Computed values

crystal; symmetry; system; method; remark; principal ⁴⁵Sc hyperfine value (smallest in size) [MHz]; principal ⁴⁵Sc hyperfine value (middle in size) [MHz]; principal ⁴⁵Sc hyperfine value (largest in size) [MHz]; core-polarization part of the isotropic ⁴⁵Sc hyperfine coupling [MHz]
monoclinic hafnium oxide; P2_1/c, #14; In_Hf–Sc_Hf, charge -1, spin 1/2, about C1 symmetry, nucleus: Sc with 7 O at 2.09 to 2.26 Å, part of the defect, 2.1 Å from the atom with the most spin; HSE06; "transition-metal guests' couplings missed their lab check; a lower, rearranged state exists"; -14.6; -15.8; -17.2; 1.96
HfZrO4; Pc; Sc on Hf's site next to a vacancy of O, polar orthorhombic phase, Hf and Zr in alternate (001) planes, charge 0, spin 1/2, on the O site with 2 Hf and 1 Zr at a mean 2.11 Å, about C1 symmetry, nucleus: Sc with 6 O at 2.11 to 2.29 Å, part of the defect, 3.91 Å from the atom with the most spin; HSE06; transition-metal guests' couplings missed their lab check; 76.7; 80.8; 116; -11.7